DFT results

[LDA] hexagonal ScSe (scandium monoselenide) [P-6m2, hexagonal]: density of states within about 0.4 eV of the Fermi energy = 1.024 states/eV per atom
[r2SCAN] tetragonal Ni6In2C [P4/mmm, tetragonal], Ge at the C position (Ge_C), 1 out of 4: density of states within about 0.4 eV of the Fermi energy = 0.674 states/eV per atom
[r2SCAN] hexagonal SrAg2Al3 [P6/mmm, hexagonal], Au at the Ag position (Au_Ag), 1 out of 12: density of states within about 0.4 eV of the Fermi energy = 0.261 states/eV per atom
[PBEsol] La2Au4Ga3Sb [P-4m2]: density of states within about 0.4 eV of the Fermi energy = 0.495 states/eV per atom
[PBEsol] trigonal Ta5NbAs3P3 [P3m1, trigonal], S at the P position (S_P) (site 1 of 3), 1 out of 9: density of states within about 0.4 eV of the Fermi energy = 0.190 states/eV per atom
[HSE06] orthorhombic Sn3Ge5 [Pmm2, orthorhombic]: density of states within about 0.4 eV of the Fermi energy = 0.036 states/eV per atom
[r2SCAN] orthorhombic Sr2Pt3NiAl4 [C222, orthorhombic], Hf at the Sr position (Hf_Sr), 1 out of 6: density of states within about 0.4 eV of the Fermi energy = 0.539 states/eV per atom
[r2SCAN] NbPd4 [I4/m], neutral Pd vacancy, 40-atom cell: density of states within about 0.4 eV of the Fermi energy = 0.705 states/eV per atom
[r2SCAN] Rh2ZnIn2 [P4/mbm]: density of states within about 0.4 eV of the Fermi energy = 0.391 states/eV per atom
[r2SCAN] monoclinic Zr15C10N2O3 [Cm, monoclinic], closely spaced impurity pair: density of states within about 0.4 eV of the Fermi energy = 0.280 states/eV per atom
[TASK] monoclinic Zr3TiMoC5 [Cm, monoclinic]: density of states within about 0.4 eV of the Fermi energy = 0.200 states/eV per atom
[LDA] MgIrLi2 [Fmmm]: density of states within about 0.4 eV of the Fermi energy = 0.431 states/eV per atom
[r²SCAN+SOC] tetragonal YTi2Rh2 [I4/mmm, tetragonal], neutral Ti on the Rh site (Ti_Rh), 25 atoms/cell: density of states within about 0.4 eV of the Fermi energy = 0.904 states/eV per atom
[r²SCAN+SOC] Ta3MoAs4P4 [Cm], Pb substituting for Ta (next to 5 As, 3 P and 3 Ta), 1 in 9: density of states within about 0.4 eV of the Fermi energy = 0.334 states/eV per atom
[PBEsol] cubic SrAg5 [F-43m, cubic], Y at the Sr position (Y_Sr), 1 out of 4: density of states within about 0.4 eV of the Fermi energy = 0.440 states/eV per atom
[optPBE-vdW] Ta4NbW11 [P-4m2]: density of states within about 0.4 eV of the Fermi energy = 0.483 states/eV per atom
[r²SCAN+D3(BJ)] TaSn2S4Se2 [P-3m1], Al substituting for Sn, 1 in 8: density of states within about 0.4 eV of the Fermi energy = 0.313 states/eV per atom
[optB86b-vdW] monoclinic B3NPAs [Cm, monoclinic], neutral N on the As site (N_As), 24 atoms/cell: density of states within about 0.4 eV of the Fermi energy = 0.087 states/eV per atom
[HSE06] cubic Sc4O [Pm-3m, cubic]: density of states within about 0.4 eV of the Fermi energy = 1.164 states/eV per atom
[HSE06] monoclinic Y8C4Bi [C2/m, monoclinic]: density of states within about 0.4 eV of the Fermi energy = 0.569 states/eV per atom
[PBEsol] orthorhombic Ca5Cu2Cd [Fmmm, orthorhombic]: density of states within about 0.4 eV of the Fermi energy = 0.703 states/eV per atom
[PBEsol] LaAl2Si2 [P-3m1], neutral Al interstitial, 45-atom cell: density of states within about 0.4 eV of the Fermi energy = 0.349 states/eV per atom
[PBEsol] CsCl-type TiRu, Na at the Ti position (Na_Ti), doped with 3.7% sodium: density of states within about 0.4 eV of the Fermi energy = 0.299 states/eV per atom
[BEEF-vdW] triclinic TaW5Mo3 [P-1, triclinic]: density of states within about 0.4 eV of the Fermi energy = 0.459 states/eV per atom
[LAK] monoclinic MgYO4 [Cm, monoclinic] (remark: doubtful: the average over energy may be far from the value at the Fermi level itself, and can even change the other way): density of states within about 0.4 eV of the Fermi energy = 0.676 states/eV per atom
[PBEsol] VNi2Al [Fm-3m], Co substituting for Ni, 1 in 16: density of states within about 0.4 eV of the Fermi energy = 1.065 states/eV per atom, spin polarization around the Fermi energy = 0.39 %, maximum site-projected spin moment = 0.845 μB
[rVV10] monoclinic NbWMo2Se8 [Cm, monoclinic], neutral missing Se atom (v_Se) (site 2 of 8), 24 atoms/cell: density of states within about 0.4 eV of the Fermi energy = 0.453 states/eV per atom
[r2SCAN] monoclinic Rh6PtGa [C2/m, monoclinic], neutral missing Ga atom (v_Ga), 32 atoms/cell: density of states within about 0.4 eV of the Fermi energy = 1.193 states/eV per atom
[r²SCAN-L] orthorhombic Sr5Ag3 [Fmmm, orthorhombic]: density of states within about 0.4 eV of the Fermi energy = 0.716 states/eV per atom
[PBEsol] cubic TiMnFeAl [F-43m, cubic], Cd at the Al position (Cd_Al), 1 out of 8: density of states within about 0.4 eV of the Fermi energy = 0.837 states/eV per atom, spin polarization around the Fermi energy = -72.29 %, total spin moment per cell = 16.64 μB, maximum site-projected spin moment = 1.834 μB
[MS0] tetragonal PrBi2O4I [P4/mmm, tetragonal]: density of states within about 0.4 eV of the Fermi energy = 0.255 states/eV per atom, spin polarization around the Fermi energy = 94.99 %, maximum site-projected spin moment = 1.862 μB
[r2SCAN] L12 AuCu3 [Pm-3m], Ga substituting for Cu, 1 in 24 (remark: doubtful): density of states within about 0.4 eV of the Fermi energy = 0.289 states/eV per atom